DFT results

monoclinic C18H14N2O2Se2 [P21/c, No. 14]
functional: r2SCAN+D3(BJ)
shear modulus (Hill average): 5.85 GPa
Young's modulus (Hill average): 15.50 GPa
Poisson's ratio (Hill average): 0.325

SrAg2AlSe4 [I222]
functional: PET-OMat-S (machine-learned potential)
shear modulus (Hill average): 16.39 GPa
Young's modulus (Hill average): 43.59 GPa
Poisson's ratio (Hill average): 0.330
longitudinal speed of sound in a polycrystal: 3.490 km/s
transverse speed of sound in a polycrystal: 1.758 km/s
elastic Debye temperature: 199.9 K